The recoil ejection of O from the surface of Pt(111), with a quarter layer of O in fcc hollows (2×2) (one trajectory with 4.428 eV imparted along the outward normal to the topmost atom, O, held to the surface by 3 O-Pt bonds, 1.07 nm² surface cell at 0 K) was studied in r2SCAN molecular dynamics, where its highest force resisting the escape of O from the surface equals 4.18 eV/Å, its outward z-displacement of O at max. force equals 0.71 angstrom, its θ_exit (from the surface normal, as the O comes clear) equals 5 °, its in-plane kinetic energy of O on leaving the surface equals 0.00 eV, its slab kinetic energy as the O atom clears the surface equals 0.28 eV and its max. displacement in the slab as the O gets clear equals 0.14 angstrom. Within r2SCAN molecular dynamics, the recoil ejection of O from the surface of (100) surface of TiN, bare before 1.4 N per nm² were replaced by O (PKA: O with 5 O–Ti bonds to the surface, depth from topmost atom: 0.14 Å, E_PKA = 8.929 eV, direction: outward normal, cell: 0.71 nm², temperature: 0 K, one trajectory) is found to have a highest force resisting the escape of O from the surface of 3.72 eV/Å, an outward z-displacement of O at max. force of 1.96 angstrom, a θ_exit (from the surface normal, as the O comes clear) of 0 °, an in-plane kinetic energy of O on leaving the surface of 0.00 eV, a slab kinetic energy as the O atom clears the surface of 0.53 eV and a max. displacement in the slab as the O gets clear of 0.13 angstrom. Within r2SCAN molecular dynamics, the recoil ejection of O from the surface of monolayer of MoS2, then modified (S replaced by 2 O: 2.9 per nm²) (1.40 nm² slab at 0 K, outermost O with 1 bond to substrate Mo, launched at 7.327 eV along the outward normal, single run) is found to have a highest force resisting the escape of O from the surface of 6.63 eV/Å, an outward z-displacement of O at max. force of 0.36 angstrom, a θ_exit (from the surface normal, as the O comes clear) of 35 °, an in-plane kinetic energy of O on leaving the surface of 0.17 eV, a slab kinetic energy as the O atom clears the surface of 0.17 eV and a max. displacement in the slab as the O gets clear of 0.33 angstrom. The recoil ejection of O from the surface of initially bare Cu(111), then modified (added O: 6.1 per nm²) (kick along the outward normal to the O atom, which has 3 O-Cu bonds to the surface and is outermost, 0.66 nm² cell at 0 K, one trajectory after a recoil of 4.79 eV) was studied in r2SCAN molecular dynamics, where its highest force resisting the escape of O from the surface equals 4.36 eV/Å, its outward z-displacement of O at max. force equals 0.71 angstrom, its θ_exit (from the surface normal, as the O comes clear) equals 13 °, its in-plane kinetic energy of O on leaving the surface equals 0.01 eV, its slab kinetic energy as the O atom clears the surface equals 0.07 eV and its max. displacement in the slab as the O gets clear equals 0.18 angstrom.